Compound & Space group & Case & Theory & Remark & Result \\
\hline
Ti4SiC2S & P-6m2 & - & r²SCAN & - & resistivity from phonons at 300 K (in the basal plane) 28.75 μΩ cm; resistivity from phonons at 300 K (along c) 29.66 μΩ cm; electron-phonon coupling constant λ 0.349; electrons' mean free path at 300 K 7.008 nm \\
Al$_2$Ta$_3$ & No. 127 & - & GGA-PBEsol & - & volume 16.6 Å³ per atom \\
Ag$_3$Si & No. 65 & - & LDA & doubtful & mean Fermi velocity 9.487 10⁵ m/s \\
Mg$_5$CaAs$_4$ & No. 164 & - & r2SCAN-L & - & hole mass (harmonic mean over directions) 0.281 m_e \\
InAg2Sb & R-3m & - & r²SCAN & - & volume 22.4 Å³ per atom \\
ZrBaAs$_2$O$_8$ & No. 12 & fixed BaTiAs$_2$O$_8$ cell & mBJ & - & theoretical smallest direct gap 5.256 eV \\
Al$_6$Sc$_2$Y & No. 191 & - & MS-B86bl & - & formation energy -0.47 eV per atom \\
Ag$_4$HF$_3$ & No. 221 & - & SCAN & doubtful: it includes the strain energy of another functional's geometry & formation energy -0.67 eV per atom \\